Calculations on Cu at an interstitial site in rock salt MgO with r2SCAN meta-GGA (remark: the spin is unsure; a lower state may be missing) yield a unpaired electrons (charge +2) of 1, a unpaired electrons (charge +1) of 0.0, a unpaired electrons (charge 0) of 1 and a local moment on the Cu atom (charge +2, in its PAW sphere) of 0.48 μB.